Calculated properties

We ran LAK on Y_Al in the Ru(0001)/a-Al₂O₃/Ru(0001) stack (at interface 1, 2.4 Å away from the last atomic plane of the electrode, bonded to 3×O and 2×Ru, 10.5×10¹³ cm⁻²) (remark: one site in one model) and found that its number of electrons transferred from the defect to the electrode (Bader) is 0.05 and its Bader charge of the Y atom is 2.05 e.

When Sc replacing Al in the Mo(110) / a-Al₂O₃ / Mo(110) stack with 6.2 O atoms per nm² in excess (interface 1, 2.4 Å from the electrode's outermost plane, site with 5 O neighbours, 8.9×10¹³ per cm²) is calculated with LAK (remark: one site in one model), the number of electrons transferred from the defect to the electrode (Bader) is 0.02 and the Bader charge of the Sc atom is 2.05 e.

When Cl interstitial in an Ru(0001)/amorphous HfO₂/Ru(0001) stack (1.8 Å from the terminating plane of the electrode at interface 1, density per area 10.5×10¹³ cm⁻²) is calculated with LAK (remark: one site in one model), the number of electrons transferred from the defect to the electrode (Bader) is -0.46 and the Bader charge of the Cl atom is -0.53 e.

We ran LAK on Ge on Hf's site in a stack of monoclinic HfO2(010) between Mo(110) electrodes with 5.6 more O per nm² (2.8 Å from the electrode's outer plane at interface 1, at a site bonded to 7 O, 9.4×10¹³ per cm²) (remark: one site in one model; includes another atom's leaving its site) and found that its number of electrons transferred from the defect to the electrode (Bader) is -0.94 and its Bader charge of the Ge atom is 1.43 e.